Crystal; Theory; Remark; Result
carbon-depositing step CH3C(C)C(CC)CHCHCC* → CH3C(C)C(C)CHCHCC* + C* on the (0001) face of ruthenium; harmonic transition-state theory on rev-vdW-DF2; this method missed its lab check on barriers; "log10 k_fwd (s⁻¹) at 200 °C 2.1; log10 k_fwd (s⁻¹) at 300 °C 4.1; log10 k_fwd (s⁻¹) at 400 °C 5.5; log10 of the reverse reaction rate per site in s⁻¹ at unit coverages and 300 °C -0.6"
cyclo[CH2CH2CH2CH2CH2]_ads → cyclo[CH2CH2CH2CH2CH]_ads + H_ads at the molybdenum (111) surface; harmonic transition-state theory on rev-vdW-DF2; this method missed its lab check on barriers; "log10 k_fwd (s⁻¹) at 200 °C 9.5; log10 k_fwd (s⁻¹) at 300 °C 9.8; log10 k_fwd (s⁻¹) at 400 °C 10.1; log10 of the reverse reaction rate per site in s⁻¹ at unit coverages and 300 °C 6.7; log10 γ at 300 °C, γ = reaction probability per gas-surface collision -1.2"